Calculated properties

With PET-OMAD-S (machine-learned potential), we obtain for CaScSb (space group I4/mmm) an atomic volume of 26 Å^3/atom.
Calculations on HfTiC2 (space group Pmmn) with PET-OMAD-S (machine-learned potential) yield a bulk modulus K of 244 GPa.